PBE0 run on α-aluminum oxide in R-3c, complex formed by C on the O site and interstitial Cu (C_{O}–Cu_{i}) (remark: C_O–Cu_i(+5) can rearrange into a lower defect; C_O–Cu_i(+5) may not be converged; the host may rearrange around C_O–Cu_i(+5); a level of C_O–Cu_i may be missing) finished: complex binding energy (C_{O}••• + Cu_{i}•• ⇌ (C_{O}–Cu_{i})•••••, energy released on pairing) = -0.88 eV
r²SCAN run on ferroelectric orthorhombic hafnia, complex formed by F on the O site and Sr on the Hf site (F_{O}–Sr_{Hf}) (remark: the host may rearrange around F_O–Sr_Hf(+1)) finished: complex binding energy (F_{O}• + Sr_{Hf}× ⇌ (F_{O}–Sr_{Hf})•, energy released on pairing) = 0.52 eV